SnO2 (P42/mnm), cleavage on the (110) plane, rutile-type structure, cut between atomic planes 0.75 Å apart, with O outermost on both sides | r2SCAN (remark: on a k-mesh that may miss the band edges) | calculated band-gap energy at an unrelaxed cleavage opening of 0.15 Å: 1.65 eV | calculated band-gap energy at an unrelaxed cleavage opening of 0.3 Å: 1.56 eV | calculated band-gap energy at an unrelaxed cleavage opening of 0.45 Å: 1.46 eV | calculated band-gap energy at an unrelaxed cleavage opening of 0.6 Å: 1.26 eV | calculated band-gap energy at an unrelaxed cleavage opening of 0.8 Å: 1.00 eV | calculated band-gap energy at an unrelaxed cleavage opening of 1.05 Å: 0.78 eV
AlP (F-43m), in shear on (111) along [11-2], other stresses relaxed | r2SCAN (remark: on a coarse k-mesh that may miss the band edges) | band gap at the r2SCAN maximum stress: 0.00 eV